{"formula": "S4 Ta1 V1", "sg": "#26", "xc": "r2SCAN+rVV10", "remark": "the magnetic order is undecided", "maximum magnetic moment on an individual atom [μ_B]": 1.46, "μ_0M_s [T]": 0.00, "magnitude of the spin polarization at the Fermi level [%]": 0.00, "FM stabilisation energy against the most favourable competing order [meV per magnetic atom]": -3}
{"formula": "Ba1 Hf4 N6", "sg": "#10", "xc": "DFT (r2SCAN)", "modulus of rigidity [GPa]": 78, "elastic modulus (E) [GPa]": 200}
{"formula": "In1 K1 Te2", "sg": "#140", "xc": "hybrid DFT (HSE06)", "calculated minimum direct energy gap [eV]": 1.99, "calculated energy gap including spin-orbit interaction [eV]": 1.57}
{"formula": "L12 Pt3Sn", "sg": "#221", "xc": "DFT (r2SCAN)", "surface energy weighted by Wulff facet area fractions [J/m^2]": 1.48, "Wulff shape flatness": 1, "elongation of the equilibrium crystal habit": 1, "ECS sphericity": 0.95, "formation energy of a 5 nm nanoparticle [eV/atom]": -0.202}
{"formula": "Cs2AuH2", "sg": "Cmce", "xc": "r2SCAN+rVV10", "interlayer slip barrier per unit area [meV/Å²]": 0.76, "barrier height for layer gliding (at the higher-barrier gap where there are two) [meV/Å²]": 0.76}
{"formula": "HfFeCo", "sg": "Imma", "xc": "DFT (r2SCAN)", "modulus of rigidity [GPa]": 79, "elastic modulus (E) [GPa]": 204}
{"formula": "Ba1 La3 N12 Re1 W3", "sg": "#146", "xc": "DFT (r2SCAN)", "theoretical density [g cm⁻³]": 9.16, "energy above the convex hull of competing phases [meV/atom]": 53}
{"formula": "As2 H7 Si2", "sg": "#2", "case": "neutral missing Si atom, Si-rich", "xc": "DFT (r2SCAN)", "defect formation enthalpy ΔHf [eV]": 0.26}
{"formula": "NaCrSnO4", "sg": "Pmc21", "xc": "DFT (r2SCAN)", "theoretical density [g cm⁻³]": 5.57, "energy above the convex hull of competing phases [meV/atom]": 16, "crystal binding energy relative to isolated atoms [eV/atom]": 4.83}
{"formula": "C9 F1 Si9", "sg": "#164", "xc": "hybrid DFT (HSE06)", "calculated minimum direct energy gap [eV]": 4.22}
{"formula": "As4 Ga12 P7 Sb1", "sg": "#8", "xc": "r2SCAN+rVV10", "modulus of rigidity [GPa]": 51, "elastic modulus (E) [GPa]": 126}
{"formula": "HfSeS", "sg": "P-3m1", "xc": "DFT (r2SCAN)", "net spin moment [μB per atom]": 0.00}
{"formula": "Al1 Ge1 Mg1 O6 Y1", "sg": "#73", "xc": "DFT (r2SCAN)", "formation energy from the elements [eV/atom]": -2.98}
{"formula": "F22 Sr5 Zr3", "sg": "#18", "xc": "DFT (r2SCAN)", "net spin moment [μB per atom]": 0.00}
{"formula": "Be1 Br2 Cl2 Hg2", "sg": "#5", "xc": "r2SCAN+rVV10", "net spin moment [μB per atom]": 0.00}
{"formula": "Cu3 I6 Tm1", "sg": "#162", "xc": "r2SCANh", "theoretical density [g cm⁻³]": 5.48}
{"formula": "Au2 Ca5 Sb1", "sg": "#140", "xc": "DFT (r2SCAN)", "net spin moment [μB per atom]": 0.05}
{"formula": "BaIrSi3", "sg": "I4mm", "case": "(101) surface", "xc": "DFT (r2SCAN)", "surface formation energy [J/m^2]": 1.05}
{"formula": "Lu1 Sb2 Sc1", "sg": "#141", "xc": "r2SCAN+rVV10", "V/N [Å3/atom]": 26.5}
{"formula": "Be2 Ga1 Ge1 N5 Si1", "sg": "#4", "xc": "DD-RSH-CAM with spin-orbit coupling", "calculated Eg [eV]": 6.08}
{"formula": "c-boron nitride", "xc": "r2SCAN+rVV10", "theoretical density [g cm⁻³]": 3.51, "crystal binding energy relative to isolated atoms [eV/atom]": 6.94, "observed": "density 3.45 g/cm³ (zincblende, 298 K), cohesive energy 6.8 eV per atom (zincblende)"}
{"formula": "Ge1 In1 Se1", "sg": "#166", "xc": "hybrid DFT (HSE06)", "calculated Eg [eV]": 0.69}
{"formula": "K1 O2 Tl1", "sg": "#166", "xc": "hybrid DFT (HSE06)", "V/N [Å3/atom]": 15.6}
{"formula": "La4GeS2", "sg": "Cmcm", "case": "(023) surface", "xc": "DFT (r2SCAN)", "surface formation energy [J/m^2]": 0.75}
{"formula": "Cl1 F32 K15 N16 O16", "sg": "#1", "xc": "r2SCANh", "theoretical density [g cm⁻³]": 2.24, "energy above the convex hull of competing phases [meV/atom]": 17}
{"formula": "O1 S1 Zn2", "sg": "#33", "xc": "HSEsol", "V/N [Å3/atom]": 15.0}
{"formula": "cadmium silicon arsenide", "sg": "#33", "xc": "DFT (r2SCAN)", "theoretical density [g cm⁻³]": 5.02, "energy above the convex hull of competing phases [meV/atom]": -44, "crystal binding energy relative to isolated atoms [eV/atom]": 3.07, "observed": "CdSiAs2 (chalcopyrite, I-42d): density 5.12 g/cm³ (from lattice constants)"}
{"formula": "Mg8 Mn1 Mo15 O32", "sg": "#2", "xc": "r2SCAN+U", "theoretical density [g cm⁻³]": 5.42, "energy above the convex hull of competing phases [meV/atom]": 13}
{"formula": "MgZr3CN3", "sg": "Pm-3m", "xc": "DFT (r2SCAN)", "theoretical density [g cm⁻³]": 6.10, "energy above the convex hull of competing phases [meV/atom]": -16, "crystal binding energy relative to isolated atoms [eV/atom]": 6.68, "Fermi-level density of states [per eV per atom]": 0.12}
{"formula": "Al1 Cs3 In2 Te6", "sg": "#140", "xc": "hybrid DFT (HSE06)", "calculated Eg [eV]": 2.10}
{"formula": "Ag1 As1 Ca1 O4", "sg": "#63", "xc": "DFT (r2SCAN)", "K0 [GPa]": 96}
{"formula": "In2 Se5", "sg": "#15", "xc": "r2SCAN+rVV10", "K0 [GPa]": 20}